DFT results

- As2SeS2 (P21/c), (110)-oriented surface, terminated by a half layer of S over As, a half layer of S, As, S, As, a half layer of S and Se, from the bulk band edges: HSE06 hybrid DFT electron affinity χ 4.23 eV